The reaction O-BMe2* + NH3 → O-BMe(NH2)* + CH4 (co-reactant's ligand exchange; following O-H* + BMe3 → O-BMe2* + CH4; the grafted B is bonded to one O of the surface) on α-cristobalite SiO₂(101) surface with 4.9 single silanol groups/nm² (slab area 1.63 nm² per cell) was studied in HSE06-D3(BJ)//r2SCAN+rVV10, where its energy of the slab's lowest unoccupied state relative to the vacuum level after reaction and removal of any gas-phase product equals -1.18 eV.

Within HSE06-D3(BJ)//r2SCAN+rVV10, the reaction C2H5* + H* → C2H6(g) (recombinative desorption) at two bonded surface atoms (Al-C2H5 and N-H) on otherwise adsorbate-free AlN(112̄0) (slab area 1.07 nm² per cell) (remark: its k-points omit Γ, so the gap may be too wide) is found to have an energy of the slab's lowest unoccupied state relative to the vacuum level after reaction and removal of any gas-phase product of -1.80 eV.

The reaction SiH4(g) + Cl* → SiH3* + HCl(g) (exchange with a surface group; the two bonds swap partners) at a surface Si atom on Cl-passivated Si(111) (slab area 1.15 nm² per cell) was studied in r2SCAN+rVV10 (remark: its k-points omit Γ, so the gap may be too wide), where its energy of the slab's lowest unoccupied state relative to the vacuum level after reaction and removal of any gas-phase product equals -4.64 eV.

Within HSE06-D3(BJ)//r2SCAN+rVV10, the reaction O-AlMeCl* + O → O-AlCl(CH2)* + OH (hydrogen abstraction by a radical; following O-H* + AlMe2Cl → O-AlMeCl* + CH4; the grafted Al is bonded to one O and two OH of the surface) on hydroxylated α-phase Al₂O₃(0001) at 15.3 bridging OH per nm² (slab area 1.37 nm² per cell) is found to have an energy of the slab's lowest unoccupied state relative to the vacuum level after reaction and removal of any gas-phase product of -2.52 eV.

The reaction Si-H* + ZnEt2 → Si-ZnEt* + C2H6 (ligand exchange on a hydrogen-ended surface) on 4H-SiC(0001) passivated by one H per top Si atom (slab area 0.98 nm² per cell) was studied in HSE06-D3(BJ)//r2SCAN+rVV10 (remark: on the hexagonally stacked one of this polytype's two terraces), where its energy of the slab's lowest unoccupied state relative to the vacuum level after reaction and removal of any gas-phase product equals -3.00 eV.